Computed values

We ran PBEsol ΔSCF on r2SCAN+rVV10 geometries on an F atom (in F5Mo; bonded to Mo, and to In of the surface; F-Mo 2.07 Å, F-surface In 2.17 Å) of reacted MoF6 (split into F5MoO (with O from the slab, on In) and F (on In)) on In2O3(111) (bixbyite, clean surface) (coverage 0.56 per nm²) (remark: its lab check passed, but had no case like this; other products may be lower) and found that its F 1s core-level binding energy (CLBE, from the surface's pre-adsorption vacuum level, aligned to one measured peak) is 690.07 eV.